DFT results

r2SCAN+rVV10 predicts that a rearranged form of bare C54-TiSi2(001), after adsorbing 7.7 H per nm² (1.57 nm² cell) (remark: a rebuilt layer, which a real surface needn't reach; from a provisional projection) has a mean ICOHP of the intact back bonds to Si, Ti before the modification (surface Si bonded to 1 H of the added atoms) of -2.45 eV and a mean ICOHP of the intact back bonds to Si, Ti after the modification (surface Si bonded to 1 H of the added atoms) of -2.04 eV.